* gas-phase dissociative electron attachment e⁻ + ZnH(OSiMe3) → ZnH + OSiMe3⁻: ωB97M-V//ωB97X-D3(BJ) (remark: not checked against measurements) thermochemical reaction threshold ΔE(0 K) 1.68 eV
* gas-phase dissociative ionization e⁻ + ZnEt(OSiH3) → Zn(OSiH3) + C2H5⁺ + 2 e⁻: B2GP-PLYP-D3(BJ)//ωB97X-D3(BJ) (remark: not checked against measurements) thermochemical reaction threshold ΔE(0 K) 11.04 eV
* gas-phase ion-pair formation e⁻ + GeCl2(OtBu) → GeCl2⁻ + OtBu⁺ (rearranged) + e⁻: B2GP-PLYP-D3(BJ)//ωB97X-D3(BJ) (remark: not checked against measurements) thermochemical reaction threshold ΔE(0 K) 6.28 eV
* gas-phase dissociative ionization e⁻ + GaMeF2 → GaMeF + F⁺ + 2 e⁻: ωB97M-V//ωB97X-D3(BJ) (remark: not checked against measurements) thermochemical reaction threshold ΔE(0 K) 22.89 eV
* process SrS(g) + e⁻ → Sr(g) + S⁺(g) + 2e⁻: ωB97M-V//ωB97X-D3(BJ) (remark: not checked against measurements) thermochemical reaction threshold ΔE(0 K) 13.75 eV
* gas-phase ion-pair formation e⁻ + CH2=C=O → CHCO⁺ + H⁻ + e⁻, parent molecule: ketene: r2SCAN-D4//ωB97X-D3(BJ) (remark: not checked against measurements) thermochemical reaction threshold ΔE(0 K) 13.46 eV
* dissociative electron capture by gaseous InH(OH) to give In(OH)⁻ and atomic hydrogen: r2SCAN-D4//ωB97X-D3(BJ) (remark: not checked against measurements) thermochemical reaction threshold ΔE(0 K) 0.81 eV
* the gas-phase ion-pair formation e⁻ + TeH(NHMe) → Te(NHMe)⁺ + H⁻ + e⁻: B2GP-PLYP-D3(BJ)//ωB97X-D3(BJ) (remark: not checked against measurements; a ground state's spin is unsure) thermochemical reaction threshold ΔE(0 K) 9.65 eV
* the gas-phase dissociative electron attachment e⁻ + Si(vinyl)F2 → SiF2⁻ + C2H3: PBE0-D3(BJ)//ωB97X-D3(BJ) (remark: not checked against measurements) thermochemical reaction threshold ΔE(0 K) 1.77 eV
* gas-phase dissociative ionization e⁻ + TaMeCl4 → TaCl4⁺ + CH3 + 2 e⁻: r2SCAN-D4//ωB97X-D3(BJ) (remark: not checked against measurements) thermochemical reaction threshold ΔE(0 K) 9.28 eV
* gas-phase dissociative electron attachment e⁻ + Ni(NMe2)2 → Ni(NMe2)⁻ + NMe2: B2GP-PLYP-D3(BJ)//ωB97X-D3(BJ) (remark: not checked against measurements; a ground state's spin is unsure) thermochemical reaction threshold ΔE(0 K) 2.33 eV
* the gas-phase dissociative electron attachment e⁻ + PMe2(NEt2) → PMe2 + NEt2⁻: PBE0-D3(BJ)//ωB97X-D3(BJ) (remark: not checked against measurements) thermochemical reaction threshold ΔE(0 K) 2.18 eV